DFT results

| compound | symmetry | system | theory | remark | electron effective mass m* [mₑ] |
|---|---|---|---|---|---|
| CdPb2Br6 (cadmium lead bromide) | #166 | - | r2SCAN | - | 0.42 |
| manganese iodide | #12 | - | HSE06+D3(BJ) | - | 0.63 |
| PtO2 | Pa-3 | - | M06-SX | - | 0.52 |
| BaHOI | #186 | - | r2SCAN | - | 0.37 |
| SnB2O3F2 | #157 | - | WC | - | 1.12 |
| Li4OBr2 | #139 | - | PBEsol | - | 0.42 |
| Rb2LaBiSe4 (rubidium lanthanum bismuth selenide) | #10 | external pressure of 1 GPa | PBEsol | doubtful | 0.32 |
| NaBaCoH6 (sodium barium cobalt hydride) | #216 | applied [110]–[001] shear of +2.25% | vdW-DF2 | doubtful | 0.98 |
| C7H3ClN2O2 | P-1 | at 6 GPa | r²SCAN+D3(BJ) | - | 3.41 |
| TlZnI3 | C2/m | - | rev-vdW-DF2 | - | 0.39 |
| BaSr2Mg3O6 (barium strontium magnesium oxide) | #5 | applied [100]–[010] shear of +4.5% | vdW-DF2 | - | 0.40 |
| Y2SeO6 | #121 | -3% biaxial (110) strain at constant perpendicular cell length | GLLB-SC | - | 0.92 |
| CsCuF6 (cesium copper fluoride) | #148 | +1.5% biaxial (10-10) strain at constant perpendicular cell length | PBEsol | doubtful | 2.89 |
| Sc5GaN6 | C2/m | +1% biaxial strain in the (001) plane | MS1 | doubtful | 0.33 |
| Rb2InGaAs2O | #8 | external pressure of 4 GPa | WC | doubtful | 0.15 |
| SrClI | #12 | lattice parameters set to CaClI values | r²SCAN+D3(BJ) | - | 0.62 |